Task: estimate the HSE06 result for Ti_Al in GaAl7N8 [Cm] (ordered alloy, Wyckoff position 4b, coordinated by 4 N at an average distance of 1.89 Å) (remark: this method missed its lab check on levels).
Answer: ZPL for capture of a valence-band hole (initial charge state 0) 3.51 eV, lattice reorganization energy λ (h⁺ capture, initial q = 0) 0.79 eV, mean energy of the phonons coupled to hole capture by a centre of charge 0 86 meV, lower bound on the HR factor for hole capture at charge 0 9.1, classical nonradiative hole-trapping barrier (defect charge 0 before capture) 2.35 eV and PL band maximum ħω_max for radiative capture of a VBM hole in charge state 0 2.72 eV

Q: What does DD-RSH-CAM give for Cr on Al's site in ScAl7N8 [Cm] (an ordered alloy, on the 2a site with 4 N neighbours at a mean 1.91 Å) (remark: this method missed its lab check on levels)?
A: The E_ZPL (electron capture, initial charge +1) is 3.66 eV, the structural relaxation energy after a defect of charge +1 captures an electron is 1.02 eV, the average phonon energy for electron capture in charge state +1 is 93 meV, the lower limit of the Huang-Rhys parameter for electron capture at q = +1 is 11.1, the classical electron capture barrier for charge state +1 is 1.70 eV and the free-to-bound emission peak (radiative electron capture, initial q = +1) is 2.64 eV.

Task: estimate the HSE06 result for Cl_i in Cu2O [Pn-3m] (remark: a lower state may be missing; may be too deep; this method missed its lab check on levels).
Answer: E_ZPL (electron capture, initial charge 0) 1.08 eV, structural relaxation energy after a defect of charge 0 captures an electron 0.18 eV, average phonon energy for electron capture in charge state 0 51 meV, lower limit of the Huang-Rhys parameter for electron capture at q = 0 3.5, classical electron capture barrier for charge state 0 1.14 eV and free-to-bound emission peak (radiative electron capture, initial q = 0) 0.90 eV

Task: estimate the HSE06 result for Cr on Ti's site in tetragonal BaTiO3 [P4mm] (remark: the perfect host is probably unstable at 0 K; a charge may not be stable; this method missed its lab check on levels).
Answer: E_ZPL (electron capture, initial charge 0) 2.19 eV, structural relaxation energy after a defect of charge 0 captures an electron 1.38 eV, average phonon energy for electron capture in charge state 0 77 meV, lower limit of the Huang-Rhys parameter for electron capture at q = 0 17.9, classical electron capture barrier for charge state 0 0.12 eV and free-to-bound emission peak (radiative electron capture, initial q = 0) 0.81 eV

Q: What does HSE06 give for Mn_i in c-Si (remark: a lower state may be missing; this method missed its lab check on levels)?
A: The E_ZPL (electron capture, initial charge +2) is 0.75 eV, the structural relaxation energy after a defect of charge +2 captures an electron is 0.09 eV, the average phonon energy for electron capture in charge state +2 is 38 meV, the lower limit of the Huang-Rhys parameter for electron capture at q = +2 is 2.3, the classical electron capture barrier for charge state +2 is 1.26 eV and the free-to-bound emission peak (radiative electron capture, initial q = +2) is 0.66 eV.

Q: What does DD-RSH-CAM give for C_i in α-Si3N4 (remark: a lower state may be missing; this method missed its lab check on levels)?
A: The ZPL for capture of a valence-band hole (initial charge state -1) is 3.67 eV, the lattice reorganization energy λ (h⁺ capture, initial q = -1) is 1.32 eV, the PL band maximum ħω_max for radiative capture of a VBM hole in charge state -1 is 2.35 eV and the spectral width of the emission at T = 300 K (h⁺ capture, initial q = -1) is 0.92 eV.

Task: estimate the HSE06 result for Au_Zn in cubic ZnSe (remark: a charge may not be stable).
Answer: E_ZPL (electron capture, initial charge 0) 1.62 eV, structural relaxation energy after a defect of charge 0 captures an electron 0.21 eV, average phonon energy for electron capture in charge state 0 25 meV, lower limit of the Huang-Rhys parameter for electron capture at q = 0 8.3, classical electron capture barrier for charge state 0 2.39 eV and free-to-bound emission peak (radiative electron capture, initial q = 0) 1.41 eV

Q: What does HSE06 give for Si_i in zinc-blende AlP [F-43m] (remark: a lower state may be missing; a charge may not be stable; this method missed its lab check on levels)?
A: The ZPL for capture of a valence-band hole (initial charge state +1) is 1.40 eV, the lattice reorganization energy λ (h⁺ capture, initial q = +1) is 0.69 eV, the mean energy of the phonons coupled to hole capture by a centre of charge +1 is 20 meV, the lower bound on the HR factor for hole capture at charge +1 is 34.7, the classical nonradiative hole-trapping barrier (defect charge +1 before capture) is 0.18 eV and the PL band maximum ħω_max for radiative capture of a VBM hole in charge state +1 is 0.71 eV.

Q: What does r2SCAN with HSE06 band edges give for C_i in HfZrO4 [Cmmm] (remark: a lower state may be missing)?
A: The ZPL for capture of a valence-band hole (initial charge state 0) is 2.85 eV, the lattice reorganization energy λ (h⁺ capture, initial q = 0) is 1.28 eV and the spectral width of the emission at T = 300 K (h⁺ capture, initial q = 0) is 0.78 eV.

Q: What does r2SCAN with HSE06 band edges give for Rh on Ga's site in zinc-blende GaAs [F-43m]?
A: The ZPL for capture of a valence-band hole (initial charge state -1) is 0.87 eV.

Q: What does DD-RSH-CAM give for Er_Si in GeSi3 [P-4m2] (ordered alloy, host site 2g (neighbors: 2 × Si, 2 × Ge, ⟨d⟩ = 2.38 Å)) (remark: a charge may not be stable; this method missed its lab check on levels)?
A: The E_ZPL (electron capture, initial charge 0) is 0.64 eV.

Q: What does r2SCAN with HSE06 band edges give for B on O's site in Dy2O3 [Ia-3] (remark: an unsure finite-size correction; a charge may not be stable)?
A: The E_ZPL (electron capture, initial charge +4) is 2.84 eV, the structural relaxation energy after a defect of charge +4 captures an electron is 1.44 eV and the FWHM at 300 K of the luminescence from electron capture by a centre of charge +4 is 0.67 eV.

Q: What does r2SCAN with HSE06 band edges give for interstitial Ti in ceria (CeO2) [Fm-3m] (remark: a lower state may be missing)?
A: The ZPL for capture of a valence-band hole (initial charge state +2) is 1.97 eV, the lattice reorganization energy λ (h⁺ capture, initial q = +2) is 0.57 eV, the mean energy of the phonons coupled to hole capture by a centre of charge +2 is 45 meV, the lower bound on the HR factor for hole capture at charge +2 is 12.7, the classical nonradiative hole-trapping barrier (defect charge +2 before capture) is 0.85 eV and the spectral width of the emission at T = 300 K (h⁺ capture, initial q = +2) is 0.45 eV.

Task: estimate the HSE06 result for interstitial Si in B-Ta2O5 [C2/c] (remark: a lower state may be missing; this method missed its lab check on levels).
Answer: ZPL for capture of a valence-band hole (initial charge state +3) 3.98 eV, lattice reorganization energy λ (h⁺ capture, initial q = +3) 1.01 eV, mean energy of the phonons coupled to hole capture by a centre of charge +3 81 meV, lower bound on the HR factor for hole capture at charge +3 12.5, classical nonradiative hole-trapping barrier (defect charge +3 before capture) 2.19 eV and PL band maximum ħω_max for radiative capture of a VBM hole in charge state +3 2.97 eV

Q: What does DD-RSH-CAM give for Pd_C in 3C-SiC?
A: The ZPL for capture of a valence-band hole (initial charge state +1) is 1.83 eV, the lattice reorganization energy λ (h⁺ capture, initial q = +1) is 0.48 eV, the mean energy of the phonons coupled to hole capture by a centre of charge +1 is 59 meV, the classical nonradiative hole-trapping barrier (defect charge +1 before capture) is 0.94 eV, the PL band maximum ħω_max for radiative capture of a VBM hole in charge state +1 is 1.35 eV and the spectral width of the emission at T = 300 K (h⁺ capture, initial q = +1) is 0.44 eV.

Q: What does HSE06 give for Cr_i in cubic BP (remark: a lower state may be missing; this method missed its lab check on levels)?
A: The E_ZPL (electron capture, initial charge +1) is 1.18 eV, the structural relaxation energy after a defect of charge +1 captures an electron is 0.10 eV, the average phonon energy for electron capture in charge state +1 is 58 meV, the lower limit of the Huang-Rhys parameter for electron capture at q = +1 is 1.7, the classical electron capture barrier for charge state +1 is 3.06 eV and the free-to-bound emission peak (radiative electron capture, initial q = +1) is 1.09 eV.

Q: What does HSE06 give for Cr_Al in normal spinel MgAl2O4 (remark: this method missed its lab check on levels)?
A: The E_ZPL (electron capture, initial charge +1) is 5.70 eV, the structural relaxation energy after a defect of charge +1 captures an electron is 1.09 eV, the average phonon energy for electron capture in charge state +1 is 90 meV, the lower limit of the Huang-Rhys parameter for electron capture at q = +1 is 12.1, the classical electron capture barrier for charge state +1 is 4.89 eV and the free-to-bound emission peak (radiative electron capture, initial q = +1) is 4.61 eV.

Task: estimate the DD-RSH-CAM result for interstitial Ag in rutile SnO2 [P42/mnm] (remark: a lower state may be missing; this method missed its lab check on levels).
Answer: ZPL for capture of a valence-band hole (initial charge state +1) 2.19 eV, lattice reorganization energy λ (h⁺ capture, initial q = +1) 1.47 eV, mean energy of the phonons coupled to hole capture by a centre of charge +1 46 meV and classical nonradiative hole-trapping barrier (defect charge +1 before capture) 0.09 eV

Task: estimate the r2SCAN with HSE06 band edges result for N_F in rhombohedral YOF.
Answer: E_ZPL (electron capture, initial charge -1) 3.38 eV, structural relaxation energy after a defect of charge -1 captures an electron 1.23 eV, average phonon energy for electron capture in charge state -1 50 meV, lower limit of the Huang-Rhys parameter for electron capture at q = -1 24.6, classical electron capture barrier for charge state -1 0.95 eV and FWHM at 300 K of the luminescence from electron capture by a centre of charge -1 0.67 eV

Q: What does r2SCAN+rVV10 with HSE06 band edges give for As_i in Ge4Se3S [P-1] (alloy with an ordered atomic arrangement) (remark: a lower state may be missing)?
A: The E_ZPL (electron capture, initial charge +1) is 1.06 eV and the structural relaxation energy after a defect of charge +1 captures an electron is 0.99 eV.

Q: What does r2SCAN with HSE06 band edges give for F_O in wurtzite BeO (remark: the carriers may be the host's own; this method missed its lab check on levels)?
A: The ZPL for capture of a valence-band hole (initial charge state -1) is 7.56 eV, the lattice reorganization energy λ (h⁺ capture, initial q = -1) is 2.53 eV, the mean energy of the phonons coupled to hole capture by a centre of charge -1 is 92 meV, the lower bound on the HR factor for hole capture at charge -1 is 27.6, the classical nonradiative hole-trapping barrier (defect charge -1 before capture) is 2.50 eV and the spectral width of the emission at T = 300 K (h⁺ capture, initial q = -1) is 1.17 eV.

Task: estimate the r2SCAN with HSE06 band edges + a polaron self-interaction correction result for H on O's site in ferroelectric LiTaO3 [R3c] (remark: this method missed its lab check on levels).
Answer: ZPL for capture of a valence-band hole (initial charge state 0) 4.74 eV, lattice reorganization energy λ (h⁺ capture, initial q = 0) 0.86 eV, mean energy of the phonons coupled to hole capture by a centre of charge 0 90 meV, lower bound on the HR factor for hole capture at charge 0 9.6, classical nonradiative hole-trapping barrier (defect charge 0 before capture) 4.39 eV and spectral width of the emission at T = 300 K (h⁺ capture, initial q = 0) 0.67 eV

Task: estimate the HSE06 result for Ta_i in molybdenite (MoS2) [P6_3/mmc] (remark: a lower state may be missing; this method missed its lab check on levels).
Answer: ZPL for capture of a valence-band hole (initial charge state +1) 1.04 eV, lattice reorganization energy λ (h⁺ capture, initial q = +1) 0.11 eV, mean energy of the phonons coupled to hole capture by a centre of charge +1 30 meV, lower bound on the HR factor for hole capture at charge +1 3.5, classical nonradiative hole-trapping barrier (defect charge +1 before capture) 2.05 eV and PL band maximum ħω_max for radiative capture of a VBM hole in charge state +1 0.94 eV

Q: What does DD-RSH-CAM give for Gd_Si in low quartz (SiO2) (remark: a charge may not be stable; this method missed its lab check on levels)?
A: The E_ZPL (electron capture, initial charge 0) is 7.14 eV, the structural relaxation energy after a defect of charge 0 captures an electron is 1.62 eV, the average phonon energy for electron capture in charge state 0 is 88 meV, the lower limit of the Huang-Rhys parameter for electron capture at q = 0 is 18.4, the classical electron capture barrier for charge state 0 is 4.72 eV and the free-to-bound emission peak (radiative electron capture, initial q = 0) is 5.53 eV.